r2SCAN gives FePt2Be (#123) an electronic DOS at the Fermi energy of 0.34 per eV per atom.
r2SCAN predicts that K4Pu3ZrO12 (Im-3m) has an energy separation to the next valence band of the same spin of 0.26 eV.
r²SCAN + SOC predicts that Mg3CrRh4 (P4/mmm) has a magnetocrystalline anisotropy energy per unit volume of -0.49 MJ/m³ and a MAE of -0.35 meV per magnetic atom.
r2SCAN gives La3Ir7Pd2 (#166) a bulk modulus of 192 GPa.